First-principles data

At the r2SCAN level, the (110) surface of ordered Ta₀.₃₇₅Nb₀.₆₂₅ in P4/mmm, tetragonal (outermost layer Ta₃Nb₅, subsurface Ta₃Nb₅) shows a vacuum work function of 4.7 eV.
According to r2SCAN, the (110) surface of PtCu₄ intermetallic in I4/m, tetragonal (outermost layer Cu, subsurface Cu and Pt) has a vacuum work function of 4.4 eV.
At the r²SCAN+rVV10 level, the (010) surface of tantalum molybdenum sulfide TaMo₄S₁₀ in P1, triclinic (outermost layer 5 S, subsurface TaMo₄) shows a vacuum work function of 6.1 eV.
According to r2SCAN, the (021) surface of Sc9Te2 in Cmc21 (ending in 2 Sc over 2 Sc) has a vacuum work function of 3.2 eV.
According to r2SCAN, the (101) surface of Mg6CrVO8 in P4/mmm (ending in Mg2O2 over MgCrO2) has a vacuum work function of 2.3 eV.
At the r2SCAN level, the (110) surface of niobium iron boride Nb₂FeB₂ in P4/mbm, tetragonal (outermost layer Nb, subsurface 2 Fe) shows a vacuum work function of 4.2 eV.
At the r2SCAN level, the (112̄0) surface of Sc₆FeGa₂ intermetallic in P6̄2m, hexagonal (outermost layer 2 Sc, subsurface FeGa₂) shows a vacuum work function of 3.2 eV.
According to r²SCAN+rVV10, the (110) surface of yttrium antimonide Y₄Sb₃ in I4̄3d, cubic (outermost layer half a layer of Sb, subsurface Y) has a vacuum work function of 3.6 eV.
According to r2SCAN, the (011) surface of Ti3Ta3Si4 in Amm2 (ending in Ta over Si and Ti) has a vacuum work function of 3.5 eV.
At the r2SCAN level, the (110) surface of hafnium nickel phosphide HfNi₄P₂ in P4₂/mnm, tetragonal (outermost layer half a layer of Ni, subsurface Hf₂P₂) shows a vacuum work function of 4.4 eV.
According to r2SCAN, the (101) surface of palladium antimonide Pd₄Sb in I4/m, tetragonal (outermost layer Pd, subsurface Pd and Sb) has a vacuum work function of 4.6 eV.
According to r2SCAN, the (100) surface of Zr₃Cu intermetallic in P4/mmm, tetragonal (outermost layer ZrCu, subsurface 2 Zr) has a vacuum work function of 3.5 eV.
At the r2SCAN level, the (101) surface of manganese cobalt silicide Mn₃Co₄Si in I4/mmm, tetragonal (outermost layer half a layer of Co, subsurface Si) shows a vacuum work function of 4.5 eV.
At the r2SCAN level, the (001) surface of manganese niobium vanadium selenide MnNbVSe₄ in Cm, monoclinic (outermost layer Se, subsurface MnSe) shows a vacuum work function of 5.2 eV.
According to r2SCAN, the (010) surface of TmNiGa₄ intermetallic in Cmcm, orthorhombic (outermost layer half a layer of Ga, subsurface Ga) has a vacuum work function of 4.4 eV.
At the r2SCAN level, the (101) surface of copper tin iridium sulfide CuSnIrS₄ in Imma, orthorhombic (outermost layer half a layer of Sn, subsurface Cu) shows a vacuum work function of 5.0 eV.